Simulation summary

rev-vdW-DF2 predicts that HCl adsorbed on Si-terminated NbSi2(10-12) precovered with 13.7 F per nm² (1.53 nm² cell) (remark: the surface itself rearranges; may include a further rebuilding of the surface) has an intra-adsorbate Cl–H bond length of 1.30 Å.

rev-vdW-DF2 predicts that HCl_ad on the Si termination of tetragonal WSi2(112) already bearing O adatoms at an areal density of 7.2 nm⁻² (1.24 nm² cell) (remark: the surface itself rearranges; the layer rearranges into a lower form than its reference; the layer has a lower arrangement that the search missed; the search may have missed a lower arrangement of the layer; may include a further rebuilding of the surface) has an intra-adsorbate Cl–H bond length of 1.31 Å.

rev-vdW-DF2 gives HCl* on Mo3Si(110) (Si-terminated) with 8.9 C per nm² pre-adsorbed (1.35 nm² cell) (remark: the surface itself rearranges; may include a further rebuilding of the surface) an intra-adsorbate Cl–H bond length of 1.32 Å.